DFT results

Formula; System; Method; Remark; Result
a-Si3N4 surface at coverages of 4.3 nm⁻² for NH2 and 4.3 nm⁻² for NH; "etch step (*N)SiF3 + HF(g) + H2O(g) → *NH + H2O(g) + SiF4(g) (HF breaking the last Si-N back bond, with H2O as the proton's relay; once the site has reacted with 2 HF; the site also has a dative bond to *NH2), scission of the 1.72 Å bond at five-coordinate Si, initially bound to F (1.61, 1.61, 1.63 Å) and N (1.72, 2.15 Å), 1.16 nm² cell"; HSE06-D3(BJ)//r²SCAN+rVV10; "not checked against measurements; one patch of a glass that a learned potential made; one site of one small amorphous model; the surface is metastable, as it has a lower form"; coadsorption energy E_coads of both reactant molecules (negative = bound) -1.10 eV
SiO2 (amorphous, OH surface density 4.1/nm²); "etch step (*O)2Si(OH)2 + H2O(g) + NH3(g) → (*O)Si(OH)3 + *OH + NH3(g) (H2O breaking the Si-O back bond, with NH3 as the proton's relay; once the site has reacted with 1 H2O), Si center with Si-O distances of 1.61, 1.63, 1.63 and 1.63 Å before reaction, 1.63 Å bond cleaved, 1.45 nm² simulation cell"; r²SCAN+rVV10; "not checked against measurements; one patch of a glass that a learned potential made; one site of one small amorphous model; the surface is metastable, as it has a lower form"; "coadsorption energy E_coads of both reactant molecules (negative = bound) -1.63 eV; ΔE (separated reactants → separated products) -0.25 eV; overall reaction energy at the best site identified (reactants and products both separated) -0.39 eV; energy of the adsorbed products relative to the separated reactants -0.84 eV; energy required to desorb the volatile reaction product 0.59 eV"
Si(111), with one H on each top Si atom; etch step (*Si)3SiH + HF(g) + HF(g) → (*Si)3SiF + HF(g) + H2(g) (HF replacing H, with a second HF as the proton's relay), 1.15 nm² cell; r²SCAN+rVV10; not checked against measurements; "coadsorption energy of the two molecules before reaction (negative = bound) -0.51 eV; ΔE_rxn (separated reactants → separated products) -1.02 eV; reaction energy before product desorption, relative to the separated reactants -1.35 eV; E_des of both gaseous products 0.32 eV"
(100) surface of Si0.5Ge0.5 in the 2×1 reconstruction with one H at each end of every dimer; etch step (*GeH)(*Si)2SiF + HF(g) + H2O(g) → (*Si)2SiF2 + *GeH2 + H2O(g) (HF breaking the Si-Ge dimer bond, with H2O as the proton's relay), Si site with initial bond lengths Si–F 1.62 Å, Si–Si 2.35 and 2.36 Å, Si–Ge 2.46 Å, cleavage of the 2.46 Å bond, 1.22 nm² surface cell; HSE06-D3(BJ)//r²SCAN+rVV10 with a ωB97M-V cluster correction; "not checked against measurements; one random arrangement of the alloy"; "coadsorption energy E_coads of both reactant molecules (negative = bound) -0.76 eV; ΔE (separated reactants → separated products) -1.52 eV; energy of the adsorbed products relative to the separated reactants -1.71 eV; energy required to desorb the volatile reaction product 0.19 eV"
(2×1)-reconstructed Ge(100) surface with each dimer atom capped by a single H; etch step (*Ge)2(*GeH)GeH + HF(g) + H2O(g) → (*Ge)2(*GeH)GeF + H2(g) + H2O(g) (HF replacing H, with H2O as the proton's relay), simulation cell of 1.28 nm²; r²SCAN+rVV10; not checked against measurements; "coadsorption energy E_coads of both reactant molecules (negative = bound) -0.85 eV; ΔE (separated reactants → separated products) -0.37 eV; energy of the adsorbed products relative to the separated reactants -0.88 eV; energy required to desorb both gaseous products 0.51 eV"
amorphous Si2N2O surface bearing 1.7 NH2 groups, 3.4 OH groups and 3.4 NH groups per square nanometer; etch step (*NH)2(*O)SiF + HF(g) + H2O(g) → (*NH)2SiF2 + *OH + H2O(g) (HF breaking the Si-O back bond, with H2O as the proton's relay), initial-state bond distances at the Si site: 1.59 Å to F, 1.64 Å to O, 1.69 and 1.71 Å to N, with the 1.64 Å bond breaking, surface cell of 1.18 nm²; rev-vdW-DF2//r²SCAN+rVV10; "not checked against measurements; one patch of a glass that a learned potential made; one site of one small amorphous model; the surface is metastable, as it has a lower form"; coadsorption energy E_coads of both reactant molecules (negative = bound) -1.16 eV